Computed values

At the HSE06 ΔSCF on r²SCAN geometries level, an In atom (with a share of the trapped electrons; neighbours O at 2.12, 2.13, 2.25, 2.40 and 2.57 Å; nearest metal Zn at 2.68 Å; 3.93 Å from the defect) at interstitial H (charge -1; as a hydroxyl; nearest metals Zn at 2.4 Å, In at 2.4 Å, In at 2.8 Å, Zn at 3.0 Å and In at 3.0 Å) in amorphous indium-zinc oxide (1:2 In:Zn) (remark: not checked against measurements; a learned potential made the glass; it may ionize in a larger cell; metals trap two of the electrons, and in HSE06 such forms are almost never as stable as charge +1; without the cell's charged background, about 0.2 eV higher per unit of positive charge) shows an In 3d BE shift vs. mean In BE of the defect-free film of -0.26 eV. According to r²SCAN+rVV10, a c-HfO2 (111) slab in vacuum (Fm-3m, 2 cation layers) (uncovered surfaces) (remark: not checked against measurements; the k-mesh can miss a band edge) has an electron affinity E_vac − E_C (bulk E_C, avg. of both faces) of 2.71 eV. At the r2SCAN level, an In atom (bonded to 6 O; 2.53 Å from the defect) at interstitial H (charge -1; as a hydroxyl; nearest metals In at 2.4 Å, In at 2.5 Å, In at 2.5 Å, In at 2.6 Å and In at 3.1 Å) in amorphous oxide with a metal composition of In:Ga:Zn = 10:1:1 (remark: not checked against measurements; a learned potential made the glass; it may ionize in a larger cell; metals trap two of the electrons, and in HSE06 such forms are almost never as stable as charge +1; includes a lasting rearrangement of the glass; without the cell's charged background, about 0.2 eV higher per unit of positive charge; with the core hole its sign may differ) shows an initial-state contribution to the In 1s binding energy shift from the average over In atoms in the defect-free film of 0.31 eV and a ΔE_B(In 1s, initial state) with respect to the same site in the defect-free cell of 0.31 eV. According to rev-vdW-DF2//r²SCAN+rVV10, the reaction [C6H5S]* + HfCl4 → Cl* + [C6H5S]HfCl3 at a full inhibitor layer of benzenethiol (bound by PhSH → C6H5S* + ½ H2; 5.4 per nm²), less one molecule per cell, on Cu (111), bare (1.48 nm² surface unit cell) (remark: not checked against measurements; from a constrained structure, not a true saddle; the products lie above the transition state; the top may be a constrained point on the way into the layer) has an apparent activation energy relative to the separated reactants of 0.87 eV.